Calculations on interstitial B (B_i) in α-quartz O2Si in P3221, No. 154 with HSE06 (remark: a lower state may be missing; the host's gap may be too narrow; this method missed its lab check) yield a (+3/+1) CTL above the VBM of 2.62 eV, a (+3/+1) CTL below the CBM of 5.21 eV, a (+1/−1) CTL above the VBM of 4.83 eV, a (+1/−1) CTL below the CBM of 3.00 eV, a (−1/−2) CTL above the VBM of 7.39 eV and a (−1/−2) CTL below the CBM of 0.44 eV.

With PBEsol on r2SCAN+rVV10 geometries, we obtain for an M-phase (P21/c) HfO2 (110) film with 8 layers of metal ions and vacuum on both sides (NH3 coverage of 1 per 38 Å² on each side) (remark: not checked against measurements) a specific surface energy (mean of both faces, relative to the crystal and free NH3 at 0 K) of 0.88 J/m^2, a relative energy ΔE taking the bulk m-phase (P21/c) and isolated NH3 at 0 K as zero of 261.1 meV per cation and an energy of adsorption on the initially bare film, per NH3 (negative when energetically favoured) of -1.528 eV.

With optB88-vdW//PBE0-D3(BJ), we obtain for the gas-phase reaction CoF2 → CoF + F a ΔrH(298 K) of 524.1 kJ/mol.

Calculations on a Zn atom (bonded to 4 O; 3.28 Å from the defect) at an O vacancy (charge +2; the missing O was bonded to 3 In and 1 Zn; nearest metals In at 2.4 Å, In at 2.6 Å, Zn at 2.8 Å, In at 3.2 Å and Zn at 3.3 Å) in low-density non-crystalline InGaZnO4 (mass density 5.24 g/cm³) with r2SCAN (remark: not checked against measurements; a learned potential made the glass; includes a lasting rearrangement of the glass; without the cell's charged background, about 0.2 eV higher per unit of positive charge; with the core hole its sign may differ) yield an initial-state Zn 1s core-level binding energy shift relative to the Zn average in the defect-free film of -0.36 eV and an initial-state ΔBE(Zn 1s) vs. the same atom without the defect of -0.29 eV.

With r2SCAN+rVV10//rev-vdW-DF2, we obtain for the decomposition of an adsorbed C6 chain to adsorbed CCCC and adsorbed C2 on the (321) surface of molybdenum (chain-C6: a chain of bare carbon atoms) (remark: not checked against measurements) a surface reaction energy ΔE, each adsorbate in its own cell of -0.70 eV.

With ωB97M-V//PBE0-D3(BJ), we obtain for the gas-phase reaction GeMe3(NHEt) → GeMe3(NH2) + C2H4 (remark: not checked against measurements) a ΔH_rxn at 298 K of 65.3 kJ/mol, a ΔGr at 298 K and 1 bar of 18 kJ/mol, a ΔGr at 500 K and 1 bar of -16 kJ/mol and a ΔGr at 700 K and 1 bar of -50 kJ/mol.

With r2SCAN with semicore states, we obtain for an O atom (bonded to 2 In and 2 Ga at 1.83 to 2.57 Å) in amorphous 3:2:1 indium-gallium-zinc oxide (defect-free, melt-quenched sample 2) (remark: such values missed their lab check; a learned potential made the glass; the sign means little, as η is near 1) a ¹⁷O quadrupolar coupling constant C_Q of -2.86 MHz.

With RPBE ΔSCF on r2SCAN+rVV10 geometries, we obtain for an F atom (bonded to 3 Co of the surface; one of 2 alike) of reacted XeF2 (split into Xe (with no bond to the surface) and 2 × F (on Co)) on bare Co(0001) (coverage 1.19 per nm²) (remark: not checked against measurements; other products may be lower) a chemical shift of the fluorine 1s binding energy relative to fluorine bonded to xenon in XeF2 vapour, corrected by adding the work function of the adsorbate-free surface of -2.73 eV.

With r2SCAN+rVV10//rev-vdW-DF2, we obtain for the bond scission of adsorbed CH2C(CH)OH that gives CH2C(CH)O* and H* on ruthenium (10-11) (remark: not checked against measurements) a surface reaction energy ΔE, each adsorbate in its own cell of -0.50 eV.

With ωB97X-D3(BJ), we obtain for gaseous MoO(OH)2⁻ (doublet, anion of: dihydroxooxomolybdenum) a charge on the Mo atom from Hirshfeld population analysis (HPA) of 0.23 e, a Hirshfeld charge of the lone O atom attached to the central Mo atom of -0.50 e, a charge on each hydroxyl ligand (Hirshfeld) of -0.37 e, an unpaired spin population on molybdenum from Hirshfeld analysis of 0.95, a net Hirshfeld spin population at the lone O ligand of the central Mo of -0.03 and a spin population on each coordinated hydroxide from Hirshfeld analysis of 0.04.

With DD-r2SCAN, we obtain for Li on Ga's site in beta-Ga2O3 in C2/m (on the Ga site with 4 O neighbours at a mean 1.84 Å, net spin 2 μB at charge 0 and 1 μB at charge -1) (remark: the host also self-traps holes; such barriers missed their lab check, and real ones can be far lower) a Marcus activation energy for hole capture by the defect in charge state -1 of 0.12 eV.

Calculations on atomic chlorine adsorbed on the silicon-terminated (111) surface of CoSi2 (lowest-energy site at a coverage of 2.0 Cl/nm²) with rev-vdW-DF2 yield a maximum host-atom displacement of 0.07 angstrom and an E_strain(host) of 0.08 eV.

With HSE06-D3//r2SCAN+rVV10, we obtain for Si(OEt)4 adsorbed on β-Si3N4(0001) with 6.0 NH2 and 6.0 NH per nm² (coverage 0.67 per nm², intact) (remark: not checked against measurements) an adsorption energy, defined as E(adsorbate/surface) − E(surface) − E(free adsorbate) of -0.89 eV.

Calculations on 1.85 at.% Bi-substituted Si (Fd-3m, impurity density 9.2×10²⁰ cm⁻³) (regularly spaced neutral dopants, constrained to the pristine r2SCAN cell, no SO coupling) with TASK on r2SCAN geometries (remark: the same calculation in HSE06 missed its lab check) yield a calculated Δ(EC − EV) on doping for the host-like band edges of -0.091 eV.

With ωB97M-V/SMD//B3LYP-D4, we obtain for the transition state in the aqueous cleavage of the Y-O bond of Y(OH)2(H2O)-OY(OH)2(H2O) (a cluster model of Y2O3) by OH⁻ (3 further explicit waters, etchant at 1 mol/L, hydrolysis; at this point: Y-O breaks) a bond order (Wiberg) of the Y–O linkage to the departing fragment of 0.06, an intrinsic atomic orbital partial charge on the central yttrium atom of 1.45 e and an IAO charge q(O) of the leaving atom of -0.90 e.

With r2SCAN+rVV10, we obtain for a stack of MoSe2, MoSe2 and WSe2 (bottom to top) in AbA BcB AbA stacking (stacking listed bottom to top, anions in uppercase, layers strained to a common in-plane lattice constant) (remark: not checked against measurements) an Ev(Γ) vs. top-surface vacuum level of -5.185 eV, a VBM weight on layer 1 from the bottom of 14 %, a VBM weight on layer 2 from the bottom of 56 %, a VBM weight on layer 3 from the bottom of 30 %, a conduction band edge at K with respect to the vacuum level above the slab of -3.965 eV and a CBM weight on layer 1 from the bottom of 100 %.